First-principles data

- HfZrN2 [P4/mmm]: PW91 frequency of the lowest Γ-point optical mode (negative values denote imaginary frequencies) 171.4 1/cm
- NbZrO4 [P4/mmm]: SevenNet-l3i5 (machine-learned potential) mean atomic volume 11.1 A^3/atom
- CdIn2SnO6 [P-6m2]: revPBE DOS within ~0.2 eV of EF 0.096 states/eV per atom
- MnCoNi2 [Pmmm]: PBE net spin moment 0.00 μB/atom